DFT results

## ZrPS in C2/m, Br substituting for S, 1 in 10
rMS-RPBEl results
remark: doubtful: it includes the strain energy of another functional's geometry
substitutional energy: 0.49 eV

## W2NCl8 in P-1, C-on-N substitution, 1 in every 4 substituted
LDA results
remark: doubtful: it includes the strain energy of another functional's geometry
substitutional energy: 3.13 eV

## SnHgCu2Te4 in I-42m, Ge-on-Hg substitution, 1 in every 4 substituted
HSE06 results
remark: doubtful: it includes the strain energy of another functional's geometry
substitutional energy: 1.28 eV

## Sn3Ge3Se4Te2 in Cm, Bi-on-Te substitution (next to 4 Ge and 2 Sn), 1 in every 6 substituted
PBEsol results
remark: doubtful
substitutional energy: 1.04 eV